DFT results

Within HSE, a nearest-neighbor V(Ga)–C(As) pair in zinc-blende GaAs in F-43m (remark: C_As–v_Ga(0) can rearrange into a lower defect; the host may rearrange around C_As–v_Ga(0); C_As–v_Ga can rearrange into a lower defect) is found to have an acceptor level (-1/0) above Ev of 0.17 eV and an acceptor level (-1/0) below Ec of 1.18 eV.
Interstitial H in MgAl2TiO6 in R3 was studied in r2SCAN with HSE06 band edges, where its transition level (-1/+1) above Ev equals 4.26 eV and its transition level (-1/+1) below Ec equals 0.98 eV.
A Ga(Ti) center in β-Al2TiO5 was studied in r2SCAN with HSE06 band edges (remark: further charges may be stable), where its acceptor level (-1/0) above Ev equals 1.34 eV and its acceptor level (-1/0) below Ec equals 3.42 eV.
Within r2SCAN with HSE06 band edges, a Hf(i) center in Hf2ON2 in P1 (remark: further charges may be stable) is found to have a transition level (+3/+4) above Ev of 1.76 eV, a transition level (+3/+4) below Ec of 1.41 eV, a triple donor level (+2/+3) above Ev of 2.11 eV, a triple donor level (+2/+3) below Ec of 1.05 eV, a double donor level (+1/+2) above Ev of 2.69 eV and a double donor level (+1/+2) below Ec of 0.47 eV.